{"compound": "BaIr2In9", "space_group": "P6/mmm", "method": "DFT (r2SCAN)", "G [GPa]": 35, "Young's modulus E [GPa]": 90}
{"compound": "TiGe6NbMoF24", "space_group": "P-1", "method": "r2SCAN+U+rVV10", "G [GPa]": 10, "Young's modulus E [GPa]": 25}
{"compound": "Bi10Se3", "space_group": "R-3m", "method": "r2SCAN+D4", "G [GPa]": 12, "Young's modulus E [GPa]": 33}
{"compound": "Sc4GeSi2Te", "space_group": "Cmcm", "method": "r2SCAN+rVV10", "G [GPa]": 54, "Young's modulus E [GPa]": 132}
{"compound": "AgCu3I4", "space_group": "I-42m", "method": "DFT (r2SCAN)", "G [GPa]": 12, "Young's modulus E [GPa]": 32}
{"compound": "LaTa2Ru3", "space_group": "P6/mmm", "method": "DFT (r2SCAN)", "G [GPa]": 69, "Young's modulus E [GPa]": 184}
{"compound": "Bi2O3", "space_group": "P-1", "method": "DFT (r2SCAN)", "G [GPa]": 16, "Young's modulus E [GPa]": 41, "experimental value": "Bi2O3 (β (tetragonal)): Young's modulus = 90 GPa (490 nm film on fused quartz, (021) oriented, nanoindentation)"}
{"compound": "L21 Co2HfSi", "method": "DFT (r2SCAN)", "G [GPa]": 90, "Young's modulus E [GPa]": 236}